SnP (I4mm), (001) top surface, current along [100], single crystal with fully diffuse surfaces; r2SCAN + a Boltzmann size-effect model (remark: not checked against measurements; its bulk resistivity comes from a calculation that missed its lab check); resistivity of a 5 nm wide square wire at 295 K: 23.6 μΩ cm; resistivity of a 10 nm wide square wire at 295 K: 14.7 μΩ cm; resistivity of a 20 nm wide square wire at 295 K: 10.2 μΩ cm